formula	system	functional	remark	result
interstitial oxygen at the asymmetric 35.4° Σ27 grain boundary (1 $\bar{4}$ 1)/($\bar{1}$1 $\bar{4}$ 5) in face-centred cubic iridium	site ranked 3 of 123 from the most stable by a learned potential, 1.06 solute atoms per nm²	LAK + Landauer transport	the same calculation in r2SCAN missed its lab check on pure metals' clean boundaries; the solute changed the boundary's structure	solute-induced increase in specific grain boundary resistance 0.003 fΩ m²; areal resistance 0.652 fΩ m²; mean reflection coefficient for electrons arriving from the (1 $\bar{4}$ 1) grain 57.0 %; mean reflection coefficient for electrons arriving from the ($\bar{1}$1 $\bar{4}$ 5) grain 56.2 %; G/A (Landauer) 0.8686 ×10¹⁵ S/m²
Si-decorated Σ3(111)/[1$\bar{1}$0] coherent twin GB in fcc-Al	substituting for Al, 7.24 solute atoms per nm²	PBEsol + Landauer transport	the same calculation in r2SCAN missed its lab check on pure metals' clean boundaries; the solute hardly binds there; the solute's site lies off the boundary plane; may not be converged	solute-induced increase in specific grain boundary resistance 0.073 fΩ m²; areal resistance 0.205 fΩ m²; mean reflection coefficient for electrons 23.2 %; G/A (Landauer) 1.132 ×10¹⁵ S/m²
N-decorated Σ5 (310)[001] symmetric tilt grain boundary in bcc W	interstitial, 3.15 solute atoms per nm²	PBEsol + Landauer transport	the same calculation in r2SCAN missed its lab check on pure metals' clean boundaries; the solute changed the boundary's structure; may not be converged	solute-induced increase in specific grain boundary resistance 0.12 fΩ m²; areal resistance 1.15 fΩ m²; mean reflection coefficient for electrons 52.3 %; G/A (Landauer) 0.4538 ×10¹⁵ S/m²
B solute at the Σ19(331)[1$\bar{1}$0] STGB in fcc Cu	interstitial, 0.9 solute atoms per nm²	LAK + Landauer transport	the same calculation in r2SCAN missed its lab check on pure metals' clean boundaries; may not be converged	solute-induced increase in specific grain boundary resistance 0.004 fΩ m²; areal resistance 0.268 fΩ m²; mean reflection coefficient for electrons 23.6 %; G/A (Landauer) 0.8815 ×10¹⁵ S/m²
Zn at the Σ9 (114)[1-10] symmetric tilt grain boundary in fcc Rh	substituting for Rh, 0.82 solute atoms per nm²	PBEsol + Landauer transport	the same calculation in r2SCAN missed its lab check on pure metals' clean boundaries; may not be converged	solute-induced increase in specific grain boundary resistance 0.047 fΩ m²; areal resistance 0.466 fΩ m²; mean reflection coefficient for electrons 52.3 %; G/A (Landauer) 1.123 ×10¹⁵ S/m²
Ni at the symmetric (11$\bar{2}$4)[1$\bar{1}$00] tilt GB in Ru (hcp)	substituting for Ru, 1.55 solute atoms per nm²	LAK + Landauer transport	the same calculation in r2SCAN missed its lab check on pure metals' clean boundaries; may not be converged	solute-induced increase in specific grain boundary resistance -0.004 fΩ m²; areal resistance 0.745 fΩ m²; mean reflection coefficient for electrons 56.9 %; G/A (Landauer) 0.7630 ×10¹⁵ S/m²
Co substituting for Ti at the (101) twin boundary in C54 TiSi2	1.24 solute atoms per nm², with a the shortest axis and c the longest	r²SCAN + Landauer transport	this method missed its lab check on pure metals' clean boundaries; may not be converged	solute-induced increase in specific grain boundary resistance 0.646 fΩ m²; areal resistance 1.63 fΩ m²; mean reflection coefficient for electrons 51.1 %; G/A (Landauer) 0.3142 ×10¹⁵ S/m²
B on the Si site at the (111) twin boundary in MnP-type NiSi	2.63 solute atoms per nm²	LAK + Landauer transport	the same calculation in r2SCAN missed its lab check on pure metals' clean boundaries; may not be converged	solute-induced increase in specific grain boundary resistance -0.030 fΩ m²; areal resistance 1.60 fΩ m²; mean reflection coefficient for electrons 49.3 %; G/A (Landauer) 0.3079 ×10¹⁵ S/m²
magnesium on the Al sublattice at the Σ3 (111)[1$\bar{1}$0] symmetric tilt grain boundary in RuAl with the CsCl structure	1.62 solute atoms per nm²	LAK + Landauer transport	the same calculation in r2SCAN missed its lab check on pure metals' clean boundaries; may not be converged	solute-induced increase in specific grain boundary resistance -0.12 fΩ m²; areal resistance 1.41 fΩ m²; mean reflection coefficient for electrons 66.1 %; G/A (Landauer) 0.4700 ×10¹⁵ S/m²
bcc-Mo Σ5 (001) twist grain boundary containing Ni	substituting for Mo, 2.01 solute atoms per nm²	PBEsol + Landauer transport	the same calculation in r2SCAN missed its lab check on pure metals' clean boundaries; may not be converged	solute-induced increase in specific grain boundary resistance -0.080 fΩ m²; areal resistance 0.989 fΩ m²; mean reflection coefficient for electrons 55.7 %; G/A (Landauer) 0.5635 ×10¹⁵ S/m²
Mg substituting for Sc at the Σ5 (310)[001] symmetric tilt grain boundary in L12 Al3Sc	1.89 solute atoms per nm²	LAK + Landauer transport	the same calculation in r2SCAN missed its lab check on pure metals' clean boundaries; may not be converged	solute-induced increase in specific grain boundary resistance -0.040 fΩ m²; areal resistance 1.77 fΩ m²; mean reflection coefficient for electrons 50.5 %; G/A (Landauer) 0.2859 ×10¹⁵ S/m²
substitutional Ru on the Al site at the Σ7(321)[$\bar{1}$11] symmetric tilt grain boundary in CsCl-type NiAl	1.09 solute atoms per nm²	LAK + Landauer transport	the same calculation in r2SCAN missed its lab check on pure metals' clean boundaries; may not be converged	solute-induced increase in specific grain boundary resistance 0.188 fΩ m²; areal resistance 0.978 fΩ m²; mean reflection coefficient for electrons 50.5 %; G/A (Landauer) 0.5162 ×10¹⁵ S/m²
ruthenium substituting for Cu at the (211) twin boundary in θ-CuAl$_2$	1.36 solute atoms per nm²	LAK + Landauer transport	the same calculation in r2SCAN missed its lab check on pure metals' clean boundaries; may include another fault beside the boundary; may not be converged	solute-induced increase in specific grain boundary resistance 0.091 fΩ m²; areal resistance 1.04 fΩ m²; mean reflection coefficient for electrons 49.2 %; G/A (Landauer) 0.4739 ×10¹⁵ S/m²